First-principles data

ωB97M-V/SMD//B3LYP-D4 run on OH⁻-mediated Ge–O bond cleavage in the GeF₃-OSi(OH)₃ cluster model of germanium silicate in aqueous solution, 3 added explicit waters, c(etchant) = 1 mol/L, along the associative path (remark: this method missed its lab check) finished: effective activation Gibbs energy at 25 °C (maximum rise above the lowest preceding minimum, reactants included) = 39.6 kJ mol⁻¹, log10 of the pseudo-first-order Eyring rate constant per bond in s⁻¹ at 25 °C and 1 mol/L etchant = 5.9
rev-vdW-DF2 run on reaction Rh(hfac)(CO)2* → Rh(hfac)(CO)* + CO* on Rh(111) precovered with 2.5 CH3 per nm², 1.57 nm² cell, hfac: hexafluoroacetylacetonate (remark: this method missed its lab check on clean surfaces' barriers; the search may have missed a lower arrangement of the layer) finished: Ea from the adsorbed reactant = 0.49 eV, apparent activation barrier, referenced to the gas-phase reactant = -2.97 eV, transition-state destabilisation relative to the clean surface, both energies referenced to the gas (positive = less stable) = 0.02 eV
PBEsol on r2SCAN+rVV10 geometries run on a shorted capacitor of tetragonal (P4mm) PbTiO3 (001) between Ru-ended RuAl(001) electrodes, 16 cation planes thick, ending in TiO2 below and PbO above, CsCl-type RuAl strained to fit the film, abrupt single-domain model (remark: not checked against measurements; the electrode is strained by up to 8.0%; carriers spilled into the film in r2SCAN+rVV10, so barriers and fields reflect a pinned band edge, not the interface) finished: ΔΦBn (mean of top and bottom interfaces, up minus down polarization) = 0.47 eV
DFT (r2SCAN) run on amorphous Ga-Zn-O with Ga:Zn = 1:5, Zn atom (bonded to 4 O; 2.81 Å from the defect) at an O vacancy holding one H (charge +1; as H on metal; the missing O was bonded to 1 Ga and 3 Zn; nearest metals Zn at 1.9 Å, Ga at 2.0 Å, Zn at 2.0 Å, Zn at 2.4 Å and Zn at 3.1 Å) (remark: such values missed their lab check; a learned potential made the glass) finished: ⁶⁷Zn C_Q = 16.8 MHz, electric-field-gradient (EFG) asymmetry η = 0.86
DFT (r2SCAN) run on amorphous In-Ga-Zn-O (In:Ga:Zn = 2:1:3), In atom (bonded to 4 O; 3.06 Å from the defect) at interstitial H (charge -1; as H on metal; nearest metals Zn at 1.6 Å, In at 1.9 Å, In at 3.1 Å, In at 3.3 Å and Zn at 3.5 Å) (remark: not checked against measurements; a learned potential made the glass; usually not the lowest form at this charge; without the cell's charged background, about 0.2 eV higher per unit of positive charge; with the core hole its sign may differ) finished: initial-state In 1s core-level binding energy shift relative to the In average in the defect-free film = 0.07 eV, change in the atom's initial-state In 1s binding energy on introducing the defect = 0.01 eV
optB88-vdW on rev-vdW-DF2 geometries run on pristine (0001) facet of Co, ordered monolayer of the phosphonic acid C10H6F17O3P (R-PO(OH)2 → RPO3* + H2, R = 1H,1H,2H,2H-perfluorodecyl), packing density 3.17 molecules/nm², 1 per supercell (remark: this kind of calculation missed its lab check; such changes were mostly too negative; noisy by about 0.05 eV) finished: ΔWF upon coating = -0.01 eV
TASK on r2SCAN geometries run on tantalum-doped rutile GeO₂ (P42/mnm), 2.08% Ge-site substitution, 7.5×10²⁰ cm⁻³, neutral dopants arranged periodically, fixed undoped r2SCAN cell, without spin-orbit interaction (remark: not checked against measurements; one dopant per cell can't show mixed charge states) finished: ratio of free-carrier concentration in the host bands to dopant concentration = 0.00
TASK on r2SCAN+rVV10 geometries run on (0001)-oriented wurtzite Al₀.₆₇Sc₀.₃₃N sandwiched between bottom W(110) and top Al(111) in short circuit, 8 cation planes thick, ordered alloy with zigzag chains of the rarer cation, bcc W and fcc Al strained to fit the film, abrupt single-domain model, polarized toward the top interface (remark: the same calculation in HSE06 missed its lab check) finished: φBn at the interface where P points from the electrode into the film = 1.24 eV, conduction-band offset from the electrode Fermi level (P toward the interface) = 1.52 eV, Φp (P pointing away from the interface) = 2.69 eV, hole Schottky barrier height with polarization pointing toward the interface = 2.41 eV
binary-encounter-Bethe (BEB) theory on G0W0 levels//ωB97X-D3(BJ) run on gaseous GaMe2(NHtBu), name: (tert-butylamido)dimethylgallium (remark: not checked against measurements) finished: total ionisation cross section σ_ion for 10 eV electrons = 0.254 Å², total ionisation cross section σ_ion for 12 eV electrons = 0.961 Å², total ionisation cross section σ_ion for 15 eV electrons = 3.33 Å², total ionisation cross section σ_ion for 20 eV electrons = 8.87 Å², total ionisation cross section σ_ion for 30 eV electrons = 16.6 Å², total ionisation cross section σ_ion for 50 eV electrons = 22.8 Å²
harmonic transition-state theory on rev-vdW-DF2 run on reaction Ru(chd)(CO)3* → Ru(CO)3* + chd* on Ru(10-15) precovered with 5.9 CO per nm², 1.69 nm² cell, chd: 1,3-cyclohexadiene (remark: this method missed its lab check on clean surfaces' barriers; the barrier may be far too high, as the path may not begin at the reactant's lowest pose; may be too fast, as any rise to the separated fragments isn't counted; DFT didn't follow the whole path) finished: log10 of the forward rate constant in s⁻¹ at 200 °C = 1.6, log10 of the forward rate constant in s⁻¹ at 300 °C = 3.9, log10 of the forward rate constant in s⁻¹ at 400 °C = 5.4
HSE06-D3//r2SCAN+rVV10 run on MoCl₅ adsorbed on low-cristobalite SiO₂(101) with a surface F density of 4.9 nm⁻², coverage 0.61 × 10¹⁴ cm⁻², molecular state (remark: not checked against measurements) finished: adsorbate binding energy Eb (more negative = stronger binding) = -0.59 eV
PBE0-D3(BJ)/SMD//B3LYP-D4 run on aqueous cleavage of the Si-N bond of Si(SiH3)2(NH2)-NHSiH3 (a cluster model of silicon-rich nitride) by water, associative pathway in pure water, 3 extra explicit H2O (remark: this method missed its lab check) finished: Gibbs free energy of the reactant complex relative to the separated reactants at 25 °C = 10.4 kJ mol⁻¹, Gibbs energy of activation for TS1 measured from the separated reactants (Si-O formation and H transfer, 25 °C) = 70.7 kJ mol⁻¹, free energy of intermediate 1 (adduct) at 25 °C with respect to the separated reactants = 7.6 kJ mol⁻¹, G(TS2, 2 H transfers) − G(separated reactants) at 25 °C = 69.2 kJ mol⁻¹, relative Gibbs energy of the adduct INT2 (25 °C, separated reactants as zero) = 34.3 kJ mol⁻¹, ΔG(TS3, Si–N cleavage + H transfer) vs. separated reactants at 25 °C = 51.1 kJ mol⁻¹
PBEsol ΔSCF on r2SCAN+rVV10 geometries run on hydroxylated m-ZrO₂(-111) at a bridging OH coverage of 4.5 nm⁻², F atom (bonded to W, and to Zr of the surface; one of 3 alike) of intact adsorbed WF6, adsorbate coverage of 0.75 per nm² (remark: not checked against measurements; a bond of the surface opens) finished: F 1s BE shift (reference: F attached to W in WF₆ vapor) = -3.58 eV
r2SCAN + T-matrix and Boltzmann transport run on 3C-SiC, substitutional Ca on the C site, 1×10²⁰ cm⁻³ defects in the +2 charge state, Ca displaced from the lattice site on relaxation, without phonon–carrier scattering (remark: this method missed its lab check on dopants that give free carriers; may not be converged in the phonon mesh) finished: lattice thermal conductivity κL at 300 K in the mass-only approximation for defect scattering = 340 W/m-K
RPBE//r2SCAN+rVV10 run on CoSi₂(111) with Si–Co–Si trilayer termination and 16.4 N atoms nm⁻² adsorbed on the initially clean surface, removal of one surface atom as Co(g), simulation cell with a 1.10 nm² cross-section parallel to the surface (remark: not checked against measurements; a rebuilt layer, which a real surface needn't reach; an upper bound; r2SCAN+rVV10's magnetism here may be an artefact) finished: E_rem, lowest value among the sites found, any ligands sourced from the surface = 4.37 eV
rev-vdW-DF2 run on reaction Hf(cyclo[CCHCHCHCH])(NH)* → Hf(cyclo[CCHCHCHCH])* + NH* on Hf/N-terminated HfN(100) finished: stretched Hf-N bond length in the TS geometry (bond breaking) = 3.28 angstrom, imaginary frequency of the transition state (magnitude, rigid slab) = 43 1/cm, net Bader charge on the adsorbate in the activated complex = -1.14 e, E_ZPE(TS) − E_ZPE(IS) = -0.01 eV